First-principles data

With r²SCAN+rVV10, we obtain for the reaction Ge-Se + NH3 → Ge-NH2 + H-Se of one molecule with one Ge-Se bond in amorphous GeSe<sub>2</sub> network (site selected as typical, Ge–Se distance 2.35 Å, first shell of 4 Se for the attacked Ge and 2 Ge for the leaving Se, Ge–Se–Ge = 107°) (remark: this method missed its lab check on reaction energies; a learned potential made the glass) a Gibbs free energy of reaction at 25 °C with each gas at 1 bar of 1.14 eV, a Gibbs free energy of reaction at 400 °C with each gas at 1 bar of 1.72 eV and a Gibbs free energy of reaction at 900 °C with each gas at 1 bar of 2.43 eV. With r²SCAN+rVV10, we obtain for the reaction W-O + HBr → W-Br + H-O of one molecule with one W-O bond in amorphous WO3 (at one 1.7 Å bond picked for a low transition state, with the attacked W bonded to 4 O, and the leaving O to 1 W) (remark: this method missed its lab check on reaction energies; a learned potential made the glass; other bonds change too; its cells are open ones, with large voids; the search is unsure in glasses with a metal; the molecule splits at another bond first; the attacked bond doesn't fully break) a Gibbs free energy of reaction at 25 °C with each gas at 1 bar of -0.67 eV, a Gibbs free energy of reaction at 400 °C with each gas at 1 bar of -0.08 eV and a Gibbs free energy of reaction at 900 °C with each gas at 1 bar of 0.67 eV. With r²SCAN+rVV10, we obtain for the reaction Hf-O + HBr → Hf-Br + H-O of one molecule with one Hf-O bond in amorphous Hf<sub>2</sub>Si<sub>2</sub>O<sub>5</sub>N<sub>2</sub> network (one 2.24 Å Hf–O bond selected for low product energy, attacked Hf with 6 O neighbours, leaving O with 1 Si and 2 Hf neighbours at 98° and 142° to the bond) (remark: this method missed its lab check on reaction energies; a learned potential made the glass; other bonds change too; the search is unsure in glasses with a metal; the molecule splits at another bond first) a Gibbs free energy of reaction at 25 °C with each gas at 1 bar of -0.67 eV, a Gibbs free energy of reaction at 400 °C with each gas at 1 bar of -0.04 eV and a Gibbs free energy of reaction at 900 °C with each gas at 1 bar of 0.78 eV. Calculations on the reaction Si-O + HCl → Si-Cl + H-O of one molecule with one Si-O bond in a-SiOCN containing 11 at.% H (Si<sub>40</sub>O<sub>40</sub>N<sub>18</sub>C<sub>10</sub>H<sub>14</sub> cell) (scission of one 1.62 Å bond chosen for its low-lying transition state, with 3 O and 1 N around the attacked silicon and 2 Si subtending 111° at the leaving oxygen) with r²SCAN+rVV10 (remark: this method missed its lab check on reaction energies; the glass is a bond-switching model; the attacked bond doesn't fully break) yield a Gibbs free energy of reaction at 25 °C with each gas at 1 bar of 0.71 eV, a Gibbs free energy of reaction at 400 °C with each gas at 1 bar of 1.30 eV and a Gibbs free energy of reaction at 900 °C with each gas at 1 bar of 2.06 eV. Calculations on the reaction Si-O + HF → Si-F + H-O of one molecule with one Si-O bond in amorphous Y2Si2O7 (at one 1.57 Å bond picked for a low transition state, with the attacked Si bonded to 4 O, and the leaving O to 1 Si and 2 Y at angles of 125° and 140° to the bond) with r²SCAN+rVV10 (remark: this method missed its lab check on reaction energies; a learned potential made the glass; other bonds change too; the search is unsure in glasses with a metal; the attacked bond doesn't fully break) yield a Gibbs free energy of reaction at 25 °C with each gas at 1 bar of 0.10 eV, a Gibbs free energy of reaction at 400 °C with each gas at 1 bar of 0.72 eV and a Gibbs free energy of reaction at 900 °C with each gas at 1 bar of 1.52 eV. With r²SCAN+rVV10, we obtain for the reaction Si-O + CH3OH → Si-OCH3 + H-O of one molecule with one Si-O bond in Si<sub>22</sub>C<sub>22</sub>O<sub>33</sub>H<sub>66</sub> supercell representing low-k OSG (SiCOH) with one terminal methyl per Si (scission of one 1.64 Å bond chosen for its low-lying transition state, with 3 O and 1 C around the attacked silicon and 2 Si subtending 127° at the leaving oxygen) (remark: this method missed its lab check on reaction energies; the glass is a bond-switching model) a Gibbs free energy of reaction at 25 °C with each gas at 1 bar of 0.32 eV, a Gibbs free energy of reaction at 400 °C with each gas at 1 bar of 0.95 eV and a Gibbs free energy of reaction at 900 °C with each gas at 1 bar of 1.74 eV. Calculations on the reaction Hf-O + HBr → Hf-Br + H-O of one molecule with one Hf-O bond in amorphous HfSiO<sub>4</sub> network (one site selected for low TS energy, d(Hf–O) = 2.01 Å, ∠Hf–O–Si = 103°, attacked Hf with 6 O neighbors, leaving O with 1 Si and 1 Hf) with r²SCAN+rVV10 (remark: this method missed its lab check on reaction energies; a learned potential made the glass; other bonds change too; the search is unsure in glasses with a metal; the molecule falls apart with no barrier; the attacked bond doesn't fully break) yield a Gibbs free energy of reaction at 25 °C with each gas at 1 bar of -0.20 eV, a Gibbs free energy of reaction at 400 °C with each gas at 1 bar of 0.38 eV and a Gibbs free energy of reaction at 900 °C with each gas at 1 bar of 1.13 eV.